Sc2MgHfAs4 (space group I4/mmm), (100) surface by DFT (r2SCAN) → E_surf 0.65 J/m²
NdCuBi2 (space group P4/nmm), (111) surface by r²SCAN+rVV10 → E_surf 0.85 J/m²
Cl2InTl (space group P4mm, no. 99), (101) slab by r²SCAN+rVV10 → E_surf 0.29 J/m²
Cu5O6Ta (space group C2/m, no. 12), (010) slab by r²SCAN+U+rVV10 → E_surf 0.82 J/m²
CaMgPbTe3 (space group P3m1, no. 156), (01-11) slab by DFT (r2SCAN) → E_surf 0.34 J/m²
Be12Mo (space group I4/mmm, no. 139), (001) slab by DFT (r2SCAN) → E_surf 2.57 J/m²
As2K2PdS5 (space group Cmcm, no. 63), (110) slab by DFT (r2SCAN) → E_surf 0.13 J/m²
Sr5Cu12GeSi6Se24 (space group C2), (11-1) surface by DFT (r2SCAN) (remark: may be polar) → E_surf 0.41 J/m²